Hg$_{2}$MgZn$_{5}$S$_{4}$Te$_{4}$ (space group P1)
functional: PBEsol
enthalpy of formation: -0.48 eV per atom

LuTlPI (space group R3m), freestanding sheet, 1L
functional: rev-vdW-DF2
cleavage energy E$_{cl}$: 0.24 J/m2

ZnCdO2 (space group P-4m2)
functional: PBEsol
remark: doubtful: the cell and its end members may not have kept one structure
enthalpy of mixing ΔH$_{mix}$ from the F$\bar{4}$3m end members ZnO and CdO: 20.78 meV atom⁻¹

NaLaBiI (space group P4/mmm), neutral Bi vacancy, 32-atom cell
functional: PBE
average nearest-neighbor outward relaxation at the defect site: 0.006 Å
maximum atomic displacement in the host lattice: 0.100 Å